Simulation summary

We ran HSE06 on a Nb-for-Zr substitution (Nb_Zr) in m-ZrO₂ (charge 0, spin 1/2, about C1 symmetry, nucleus: O with 1 Nb at 2.00 Å and 2 Zr at 2.10 to 2.15 Å, 2.0 Å from the atom with the most spin) and found that its isotropic ¹⁷O hyperfine coupling a is 4.16 MHz, its axial ¹⁷O hyperfine coupling b (A∥ = a + 2b) is -3.66 MHz, its net spin on the atom (in its Voronoi cell) is 0.026 electrons and its net s spin on the atom (in its PAW sphere) is -0.001 electrons.
When the Ti–vacancy complex (Ti_Hf–V_O) in ferroelectric orthorhombic HfO₂ (charge +1, spin 1/2, on the O site with 4 Hf at a mean 2.18 Å, about C1 symmetry, nucleus: O with 2 Hf at 2.05 to 2.09 Å and 1 Ti at 2.14 Å, 2.14 Å from the atom with the most spin) is calculated with DD-PBE0 on HSE06 geometries (remark: the electron may be partly the host's own), the isotropic ¹⁷O hyperfine coupling a is 1.50 MHz, the axial ¹⁷O hyperfine coupling b (A∥ = a + 2b) is -2.46 MHz, the quadrupole coupling eQVzz/h of ¹⁷O is 2.61 MHz and the net spin on the atom (in its Voronoi cell) is 0.024 electrons.
When Hf on Al's site next to a vacancy of Al in alpha-Al2O3 [R-3c] (charge 0, spin 1, about C1 symmetry, nucleus: O with 3 Al at 1.87 to 1.93 Å, 3.26 Å from the atom with the most spin) is calculated with PBEsol on HSE06 geometries, the isotropic ¹⁷O hyperfine coupling a is -13.5 MHz, the axial ¹⁷O hyperfine coupling b (A∥ = a + 2b) is -45.9 MHz, the quadrupole coupling eQVzz/h of ¹⁷O is -8.80 MHz and the net spin on the atom (in its Voronoi cell) is 0.595 electrons.